DFT results

Within PBEsol, a (100)-oriented surface of AgSbS (Pnma) (18.5 Å film) is found to have an EA of 4.50 eV.
Al substituting for Be in BeZn3Te4 (P3m1) (1 in 4) was studied in r2SCAN, where its energy of substitution equals 0.99 eV.